Simulation summary

DFT (PBEsol) predicts that a tin-for-magnesium substitution (SnMg) in MgNi2AuN (P4/mmm) (site fraction 1/6) has a DOS within ~0.4 eV of EF of 0.702 states/eV per atom.
DFT (PBEsol) gives a cadmium-for-zinc substitution (CdZn) in Ir3Zn (I4/mmm) (site fraction 1/8) a DOS within ~0.4 eV of EF of 0.638 states/eV per atom.
r2SCAN meta-GGA gives a lead-for-bismuth substitution (PbBi) (7-fold site) in La3HfBi5 (P63/mcm) (5% Pb substitution) a DOS within ~0.4 eV of EF of 0.314 states/eV per atom.
r2SCAN meta-GGA predicts that a tantalum-for-vanadium substitution (Ta_V) (site 3 of 3) in V10Si6C (P-31m) (site fraction 1/20) has a DOS within ~0.4 eV of EF of 0.643 states/eV per atom.
WC predicts that In4Se3S2 (C2/m) has a DOS within ~0.4 eV of EF of 0.246 states/eV per atom.
MS-PBEl gives Hf2Pt2Se3Te5 (Cm) a DOS within ~0.4 eV of EF of 0.203 states/eV per atom.
N12 predicts that a neutral cobalt vacancy (VCo) in Mg2Ir5CoB2 (P4/mbm) (simulation box of 40 atoms) has a DOS within ~0.4 eV of EF of 0.666 states/eV per atom, a DOS spin polarization near EF of -22.68 %, a total spin moment per cell of 7.089 μB and a highest spin magnetic moment among all atomic sites of 1.755 μB.
r2SCAN meta-GGA predicts that Y8P4TeSe3 (Imm2) has a DOS within ~0.4 eV of EF of 0.365 states/eV per atom and an excess enthalpy over a mechanical mixture of P63/mmc Y2PTe and P63/mmc Y2PSe of 7.296 meV/atom.
r2SCAN meta-GGA predicts that a neutral zinc vacancy (VZn) in SrPt4ZnSb (P-1) (simulation box of 42 atoms) has a DOS within ~0.4 eV of EF of 0.301 states/eV per atom.
DFT (PBEsol) predicts that a neutral N interstitial in HfWZn4 (F-43m) (24-atom cell) has a DOS within ~0.4 eV of EF of 0.425 states/eV per atom.
TM gives Sn2S3Te (Pmc21) a DOS within ~0.4 eV of EF of 0.122 states/eV per atom.
DFT (PBEsol) predicts that a bismuth-for-antimony substitution (BiSb) (8-fold site) in Ce3TiSb5 (P63/mcm) (site fraction 1/20) has a DOS within ~0.4 eV of EF of 2.637 states/eV per atom, a DOS spin polarization near EF of 52.08 %, a total spin moment per cell of 8.476 μB and a highest spin magnetic moment among all atomic sites of 0.604 μB.
r2SCAN meta-GGA gives a ruthenium-for-palladium substitution (RuPd) in PdAl2 (Fm-3m) (site fraction 1/16) a DOS within ~0.4 eV of EF of 0.360 states/eV per atom.
HSE06 hybrid DFT gives a neutral hydrogen interstitial defect (H_i) in BaRh2Zn (R3m) (simulation box of 32 atoms) a DOS within ~0.4 eV of EF of 0.415 states/eV per atom.
DFT (PBEsol) gives Fe substituting for Co (next to 12 Co) in Co7Pt (Fm-3m) (1 in 28) a DOS within ~0.4 eV of EF of 1.132 states/eV per atom, a DOS spin polarization near EF of -60.41 %, a total spin moment per cell of 49.28 μB and a highest spin magnetic moment among all atomic sites of 2.783 μB.
DFT (PBEsol) predicts that a scandium-for-zirconium substitution (ScZr) in Mg2ZrPt3 (P4/mmm) (site fraction 1/4) has a DOS within ~0.4 eV of EF of 0.482 states/eV per atom.
r2SCAN meta-GGA gives a scandium-for-titanium substitution (ScTi) in TiMoMn4 (F-43m) (site fraction 1/4) a DOS within ~0.4 eV of EF of 1.353 states/eV per atom.
WC gives a neutral Cu vacancy in CaCu2Zn3 (P6/mmm) (36-atom cell) a DOS within ~0.4 eV of EF of 0.444 states/eV per atom.
vdW-DF-cx predicts that a gallium-for-aluminum substitution (GaAl) in TiRuRhAl (F-43m) (site fraction 1/8) has a DOS within ~0.4 eV of EF of 0.160 states/eV per atom.
HSE06 hybrid DFT gives PdNi3GeSi3 (R3) (remark: doubtful: the average over energy may be far from the value at the Fermi level itself, and can even change the other way) a DOS within ~0.4 eV of EF of 0.277 states/eV per atom.
DFT-LDA gives MnFeSi2 (P4/mmm) a DOS within ~0.4 eV of EF of 0.722 states/eV per atom.
HSE12s predicts that V5Cr (Cmmm) has a DOS within ~0.4 eV of EF of 0.780 states/eV per atom.
DFT (PBEsol) predicts that a copper-for-cobalt substitution (CuCo) (next to 6 Fe and 2 Mn) in MnFe5Co6 (C2/m) (site fraction 1/12) has a DOS within ~0.4 eV of EF of 0.731 states/eV per atom, a DOS spin polarization near EF of -46.07 %, a total spin moment per cell of 52.08 μB and a highest spin magnetic moment among all atomic sites of 3.004 μB.
DFT (PBEsol) predicts that Sc3Cu4Sn2 (P31m) has a DOS within ~0.4 eV of EF of 0.584 states/eV per atom.